{"compound": "gaseous Ta(NtBu)(OH)⁺", "system": "doublet, cation of: (tert-butylimido)(hydroxo)tantalum", "method": "ωB97X-D3(BJ)", "Hirshfeld charge of the tantalum atom [e]": 1.03, "Hirshfeld charge on the NtBu ligand [e]": 0.00, "total Hirshfeld charge on the hydroxido ligand [e]": -0.03, "Hirshfeld atomic spin population of tantalum": 1.02, "net spin on the NC(CH₃)₃ ligand by Hirshfeld partitioning": -0.02, "sum of Hirshfeld spin populations on O and H of the hydroxo ligand": 0.01}
{"compound": "gaseous TaCl5(NHMe2)", "system": "name: pentachloro(dimethylamine)tantalum", "method": "ωB97X-D3(BJ)", "Hirshfeld charge of the tantalum atom [e]": 0.56, "min. signed Hirshfeld charge on one Cl atom [e]": -0.18, "maximum Cl partial atomic charge (Hirshfeld) [e]": -0.11, "Hirshfeld charge on the dimethylamine ligand [e]": 0.23}